DFT results

When LuTi2Ga4 [#139] is calculated with r2SCAN, the per-atom electron population of the occupied Ga(4s) states is 1.0, the occupied Ga 4s band centre relative to EF is -6.85 eV, the per-atom electron population of the occupied Ga(4p) states is 2.3 and the occupied Ga 4p band centre relative to EF is -3.16 eV.

When La7Bi2SbN2 [#139] is calculated with r²SCAN+rVV10, the optical reflectivity R at 450 nm is 36 %, the optical reflectivity R at 550 nm is 33 %, the optical reflectivity R at 633 nm is 26 % and the optical reflectivity R at 650 nm is 26 %.

When Rb2KNp2O7 [#2] is calculated with r²SCAN+U, the average volume per atom is 17.5 Å³/atom.

We ran r2SCAN on K3Mg2CdF9 [#164] and found that its splitting of the top two valence bands is 0.00 eV.

We ran r2SCAN on CaSc2AlO [#123] and found that its Sc–O nearest-neighbor distance is 2.22 Å, its Ca–O nearest-neighbor distance is 2.32 Å and its Ca–Al nearest-neighbor distance is 3.14 Å.

When Ba3LaBi2O9 [P-3m1] is calculated with r2SCAN, the volume-specific absorption cross-section σ_abs/V of a small sphere in H₂O (400–700 nm) is 8.4 μm²/μm³ and the volume-specific absorption cross-section σ_abs/V of a small sphere in H₂O (700–1350 nm) is 1.9 μm²/μm³.

We ran r2SCAN on Ca3MgO [Pm-3m] and found that its elastic stiffness constant C11 is 60.2 GPa, its elastic stiffness constant C12 is 36.0 GPa and its elastic stiffness constant C44 is 44.2 GPa.

We ran r2SCAN on Ti8Ga4C3N [#164] and found that its Ti–N nearest-neighbor distance is 2.09 Å, its Ti–C nearest-neighbor distance is 2.10 Å and its Ti–Ga nearest-neighbor distance is 2.79 Å.

When La2NiIr4Ga3 [#115] is calculated with r2SCAN, the average Bader charge of La is 1.66 e, the average Bader charge of Ni is 0.04 e, the average Bader charge of Ir is -1.17 e and the average Bader charge of Ga is 0.44 e.

As measured, CrPt (CuAu (L1_0) type, P4/mmm) has an ordered moment of 2.24 μB (for Cr, 298 K, neutron diffraction). When L10 CrPt [P4/mmm] is calculated with r2SCAN, the max. atomic-sphere spin moment ms is 3.06 μB.

When CrRhSbO6 [#102] is calculated with r²SCAN+U, the valence band effective density of states Nv at 300 K is 2e+20 per cm³, the energy separation to the next valence band of the same spin is 0.00 eV and the absolute VBM↑–VBM↓ separation is 0.43 eV.

We ran r2SCAN on LiCe2CuO2Se2 [#115] and found that its magnetic moment per atom is 0.00 Bohr magnetons per atom.

We ran r2SCAN on Ca4Rh7As6 [Im-3m] and found that its calculated band gap is 0.00 eV.

We ran r2SCAN on Lu2ZnO4 [#227] and found that its energy above hull (E_hull) is 140 meV per atom, its cohesive energy Ec is 6.16 eV per atom and its D_calc is 8.48 g cm⁻³.

We ran r2SCAN on Au2AgAl [#139] and found that its D(EF) with spin-orbit interaction is 0.25 per eV per atom.

When C5H5ON3 [#2] is calculated with r²SCAN+rVV10 shifted to the HSE06 gap, the zero-frequency electronic refractive index is 1.76, the high-frequency dielectric constant is 3.11, the RI at 589 nm is 1.81, the birefringence Δn at long wavelengths is 0.444, the Δn(589 nm) is 0.487 and the Abbe number is 25.

We ran r2SCAN on MgBe2F6 [#15] and found that its r2SCAN band gap without spin-orbit coupling is 8.89 eV.

We ran r2SCAN on Y4Cu2AgAl [#166] and found that its calculated band gap is 0.00 eV.

We ran r2SCAN on SrNiIn [Pnma] and found that its imaginary part of the interband dielectric function at 0.5 eV is 62, its imaginary part of the interband dielectric function at 0.75 eV is 37, its imaginary part of the interband dielectric function at 1 eV is 31, its imaginary part of the interband dielectric function at 1.25 eV is 27, its imaginary part of the interband dielectric function at 1.5 eV is 20 and its imaginary part of the interband dielectric function at 2 eV is 14.

We ran r2SCAN on Ti2SnN [P63/mmc] and found that its calculated fundamental gap including spin–orbit effects is 0.00 eV.

When Ta3AlC [#63] is calculated with r2SCAN (remark: metallic, and in good metals electrons carry most of the heat), the Pugh ratio (K/G) is 1.99, the longitudinal speed of sound is 5.30 km/s, the transverse wave speed cT is 2.90 km/s, the Debye sound velocity vD is 3.24 km/s, the θ_Debye is 393 K and the theoretical minimum κL is 1.0 W/mK.

When NaMgIn2Cl5 [#36] is calculated with r²SCAN+rVV10, the per-atom electron population of the occupied In(5s) states is 1.8, the mean energy of the filled indium 5s states measured from the valence band edge is -2.13 eV, the per-atom electron population of the occupied In(5p) states is 0.9, the per-atom electron population of the occupied Cl(3p) states is 5.6 and the mean energy of the filled chlorine 3p states measured from the valence band edge is -2.66 eV.

We ran r²SCAN+rVV10 on Rb2TlYCl6 [P21/c] and found that its energy above hull (E_hull) is 23 meV per atom, its cohesive energy Ec is 3.90 eV per atom, its D_calc is 3.48 g cm⁻³ and its formation enthalpy with spin-orbit coupling is -2.262 eV per atom.

When C15H14O7 [#4] is calculated with r²SCAN+rVV10, the CBM effective mass is 22.00 m₀.